DFT results

Task: estimate the DFT-r2SCAN result for Gaᵢ migration in ordered Hf₀.₅Zr₀.₅O₂ (Pc) (an ordered alloy, path: the lowest for long-range travel along one line, charge +1) (remark: a rival form or path lies close; not checked against measurements).
Answer: lowest principal component of the activation elastic dipole tensor, transition state minus the orientation average of the ground state (positive if the crystal expands) 4.1 eV, intermediate principal value of the saddle-point elastic dipole tensor relative to the orientation-averaged ground state (positive = expansive) 15.7 eV and highest principal value of the activation elastic dipole tensor (saddle point minus orientation-averaged ground state, positive for expansion) 18.6 eV

Task: estimate the transition-state theory on optB88-vdW//r²SCAN+rVV10 result for RuO4 adsorbed on a full inhibitor layer of methanesulfonic acid (bound by MeSO3H + NH2* → CH3SO3* + NH3; 3.4 per nm²) on amorphous Si3N4 with 4.3 NH2 and 4.3 NH per nm² (1.16 nm² cell) (remark: not checked against measurements; one patch of a glass that a learned potential made; the slab has a lower form; with estimated vibrations).
Answer: Arrhenius E_des for intact molecular desorption at 250 °C 0.50 eV, 150 °C rate constant for desorption as the intact molecule, as log10(k/s⁻¹) 9.4, 250 °C rate constant for desorption as the intact molecule, as log10(k/s⁻¹) 10.6 and 350 °C rate constant for desorption as the intact molecule, as log10(k/s⁻¹) 11.3